Simulation summary

[B3LYP-D4/C-PCM with no outer waters] [GeCl2(H2O)]⁰(aq), trigonal pyramidal, singlet: Ge–Cl bond length = 2.308 Å, Ge–OH2 bond length = 2.188 Å